DFT results

We ran DFT (r2SCAN) on an isolated Ge solute atom in Sn₄Ni₃ (C2/m, #12) (remark: it replaces Sn) and found that its dissolution energy at saturation is 0.29 eV and its volume difference relative to the pure host is -6.0 Å³ per solute atom.
When InSbSe (Pm, #6) is calculated with r2SCAN+rVV10, the V/N is 33 Å³/atom.
We ran hybrid DFT (HSE06) on a configurationally random alloy of Gd₁.₁₆₇Y₁.₈₃₃GaO₆ (Cmc2₁, #36) and found that its calculated band-gap energy is 5.4 eV.
We ran hybrid DFT (HSE06) on N on O's site in α-Al2O3 (R-3c) (remark: N_O(+4) may not be converged) and found that its net spin moment at charge +4 is 1 Bohr magnetons.
When the (110) surface plane of V₃As₂ (P4/m, #83) (terminated by a half layer of V, with 2 As beneath) is calculated with DFT (r2SCAN), the isotropic surface stress f (tensile positive) is -1.2 N/m.
We ran DFT (r2SCAN) on the (010) surface plane of Mg₂SrO₃ (Immm, #71) (Mg2SrO3-terminated, with Mg2SrO3 beneath) and found that its specific surface energy is 1.1 J/m2.
When C(P) in In₃AgP₂Se₂ (P4̄m2, #115) is calculated with r2SCAN+rVV10 with HSE06 band edges, the E(0/−1) - E_VBM is 0.07 eV and the E_CBM - E(0/−1) is 0.88 eV.
We ran r2SCAN with HSE06 band edges on N(O) in NbCuO₃ (P2₁/c, #14) (at (0.05, 0.06, 0.81) on a 4e lattice site) and found that its number of unpaired electrons in the +1 charge state is 0.00, its number of unpaired electrons in the 0 charge state is 1 and its number of unpaired electrons in the -1 charge state is 0.00.
We ran r2SCAN with HSE06 band edges on V(Sr) in Ga₂SrGe₂O₈ (P2₁/c, #14) (remark: further charges may be stable) and found that its no-phonon line energy for electron trapping by the defect in charge state -1 is 2.85 eV, its dFC (electron capture, initial charge state -1) is 1.19 eV, its mean energy of the phonons coupled to electron capture by a center of charge -1 is 62 meV, its lower bound on the electron–phonon coupling strength (Huang–Rhys S) for electron capture at defect charge -1 is 19.3, its classical barrier for nonradiative electron capture in the -1 charge state is 0.58 eV and its free-to-bound emission peak (radiative electron capture, initial q = -1) is 1.66 eV.
We ran DFT (r2SCAN) on the (001) surface of ZrPtZn5 (P4/mmm) (ending in 2 Zn over Pt) and found that its workfunction is 3.5 eV.
When an isolated V solute atom in L12 Ni₃Ge (Pm3̄m, #221) is calculated with DFT (r2SCAN) (remark: it replaces Ge), the dissolution energy at saturation is 0.08 eV and the volume difference relative to the pure host is -0.8 Å³ per solute atom.
We ran hybrid DFT (HSE06) on As migration by the interstitial mechanism in Ge (Fd-3m) (diamond-cubic, charge +1) and found that its Em (3D) is 0.21 eV.
When a configurationally random alloy of Cu₂Mg₀.₂₅Mn₀.₇₅SiSe₄ (Pmn2₁, #31) is calculated with DFT (r2SCAN), the formation enthalpy is -0.5 eV per atom.
When the (0001) surface plane of yttrium sulphate (Y₂(SO₄)₃) (R3̄c, #167) (Y-terminated, with 3 O beneath) is calculated with DFT (r2SCAN), the specific surface energy is 0.9 J/m2.
We ran r2SCAN+rVV10 with HSE06 band edges on W(S) in 2H-tungsten(IV) sulfide (P6₃/mmc, #194) and found that its E(+1/0) - E_VBM is 0.72 eV, its E_CBM - E(+1/0) is 0.86 eV, its E(0/−1) - E_VBM is 1.10 eV and its E_CBM - E(0/−1) is 0.47 eV.
We ran DFT (r2SCAN) on the (001) surface of Ba2Si3O8 (P21/c) (ending in O over Ba, 2 O, BaSi, O, 2 O, Si, 2 O, Si, Si, 2 O, Si, 2 O, O, BaSi and O) and found that its occupied surface-state level above the bulk VBM is 1.98 eV, its unoccupied surface-state depth (Ec − Ess) is 1.46 eV and its isotropic surface stress f (tensile positive) is -0.5 N/m.
We ran hybrid DFT (HSE06) on the (Cl(O) + V(Zn)) complex in zinc monoxide (ZnO) and found that its net spin moment at charge +1 is 2 Bohr magnetons, its net spin moment at charge 0 is 1 Bohr magnetons and its net spin moment at charge -1 is 0 Bohr magnetons.
When a configurationally random alloy of YInO₃ (Ia3̄, #206) is calculated with DFT (r2SCAN), the mean Y–O NN distance is 2.27 angstrom and the mean In–O NN distance is 2.21 angstrom.
We ran r2SCAN+rVV10 on thallic chloride (TlCl₃) (C2/m, #12) and found that its layer thickness z_max − z_min from atomic coordinates is 2.98 angstrom, its layer strain upon isolation from the bulk is 0.0 %, its bulk layer spacing d is 5.92 angstrom and its closest interlayer contact distance is 3.63 angstrom.
We ran r2SCAN with HSE06 band edges on Si(Ga) in feldspar-type Ga₂SrSi₂O₈ (8f site at (0.13, 0.07, 0.88), most favorable growth conditions for the defect) and found that its ΔHf (EF = E_VBM + Eg/2) is -1.10 eV.
When Sn(Bi) in Bi₂WO₁₀Te₂ (C2/c, #15) is calculated with r2SCAN+rVV10 with HSE06 band edges, the E(+1/−1) - E_VBM is 2.06 eV and the E_CBM - E(+1/−1) is 1.85 eV.
When Ba migration by the vacancy mechanism in BaAuAs (P63/mmc) (path: the easiest) is calculated with r2SCAN+rVV10 on a learned potential's paths, the migration energy is 1.98 eV.
We ran r2SCAN+rVV10 on the (100) surface plane of CdHg₂TeSe₂ (Cmc2₁, #36) (HgSe-terminated, with CdTe beneath) and found that its isotropic surface stress f (tensile positive) is 0.0 N/m.
We ran r2SCAN+rVV10 with HSE06 band edges on Te(Al) in chalcopyrite copper aluminium ditelluride and found that its E(+1/0) - E_VBM is 0.54 eV, its E_CBM - E(+1/0) is 1.73 eV, its E(0/−1) - E_VBM is 1.00 eV, its E_CBM - E(0/−1) is 1.26 eV, its E(−1/−2) - E_VBM is 1.48 eV and its E_CBM - E(−1/−2) is 0.79 eV.